Computed values

According to PBE0-D3(BJ)//ωB97X-D3(BJ), the BH2⁻ + OH channel of dissociative attachment to BH2(OH) in the gas phase (remark: not checked against measurements; a ground state's spin is unsure) has an Eth (thermochemical, 0 K) of 5.94 eV.